First-principles data

the rutile TiO2 (100) surface was studied in learned potential, on a structure that it relaxed and DFT didn't, where its MLIP adsorption energy of OH (MLIP-relaxed structure) equals 2.15 eV.